At the PBEsol level, the (100) facet of Ag2ZnSiO4 [I-4] (7.4-Å-thick slab) shows an electron affinity of 5.62 eV.
According to r2SCAN, S substituting for Se in a sheet of Mg2SeI2 (1 in 7) has an electron affinity of 3.24 eV.
At the TASK level, a sheet of Ge2PtSe2Te2 [C2/m] (2 layers) shows an electron affinity of 4.47 eV.
According to PBEsol, the (100) facet of CdZnO2 [Pna21] (5.9-Å-thick slab) has an electron affinity of 4.91 eV.